Compound  Space group  System  Functional  Remark  Result
Ni2Si3  P-4c2  -  N12  -  DOS within ~0.4 eV of E_F 0.393 states/eV per atom
CoAg7  No. 139  -  DFT (PBEsol)  doubtful  DOS within ~0.4 eV of E_F 0.676 states/eV per atom
TaV3Co4Si4  No. 6  -  DFT (LDA)  -  DOS within ~0.4 eV of E_F 0.703 states/eV per atom
V2TaIr9  P4/mmm  -  DFT (r2SCAN)  -  DOS within ~0.4 eV of E_F 0.509 states/eV per atom; shear modulus (VRH average) 230.4 GPa; VRH Young's modulus 566.4 GPa; elastic stiffness coefficient c11 578.3 GPa; elastic stiffness coefficient c12 235.2 GPa; elastic stiffness coefficient c13 232.0 GPa
Zr2Pt2Te3Se5  No. 6  uniaxial [010] strain of -0.8%  hybrid DFT (HSE06)  -  DOS within ~0.4 eV of E_F 0.103 states/eV per atom
CrNi2S4  No. 2  -  DFT (PBEsol)  not the ground state  DOS within ~0.4 eV of E_F 0.618 states/eV per atom; maximum local spin moment 1.749 μB
Hf2TiNi4Ge4  No. 71  uniaxial [010] strain of +1.6%  DFT (r2SCAN)  -  DOS within ~0.4 eV of E_F 0.414 states/eV per atom; E(ε) − E(0) 2.249 meV atom⁻¹; longitudinal stress in uniaxial tension (+) or compression (−) 3.193 GPa
Sn  Cmcm  +3% biaxial strain in the (001) plane, other dimensions held  DFT (PBEsol)  -  DOS within ~0.4 eV of E_F 0.152 states/eV per atom; E(ε) − E(0) 18.39 meV atom⁻¹; average in-plane normal stress (+ tensile, − compressive) 2.408 GPa
TiCrIrZn  F-43m  spins up-up-down-down  DFT (LDA)  -  DOS within ~0.4 eV of E_F 0.695 states/eV per atom; maximum local spin moment 2.472 μB; ΔE relative to the FM-initialised state 206.6 meV per Cr atom
Hg6Se5Te  No. 164  -  vdW-DF-C09  doubtful  DOS within ~0.4 eV of E_F 0.391 states/eV per atom
HfTi2N3  No. 12  (010)-plane biaxial strain: -1%  SCAN  -  DOS within ~0.4 eV of E_F 0.378 states/eV per atom
W2MnPtNi2  No. 99  (100)-plane biaxial strain: +1.6%  DFT (PBEsol)  -  DOS within ~0.4 eV of E_F 0.920 states/eV per atom; maximum local spin moment 2.793 μB; E(ε) − E(0) 10.05 meV atom⁻¹; average in-plane normal stress (+ tensile, − compressive) 7.553 GPa
In2BiSe  No. 227  -  vdW-DF3-opt1  -  DOS within ~0.4 eV of E_F 0.494 states/eV per atom
PuIn3  Pm-3m  -  hybrid DFT (HSE06)  -  DOS within ~0.4 eV of E_F 0.882 states/eV per atom; maximum local spin moment 5.211 μB
VPtS3Se  No. 156  opposite spins on successive (10-10) layers  TM  -  DOS within ~0.4 eV of E_F 0.420 states/eV per atom; maximum local spin moment 1.052 μB
TaIrSi  No. 62  -  r2SCAN+SOC  -  DOS within ~0.4 eV of E_F 0.273 states/eV per atom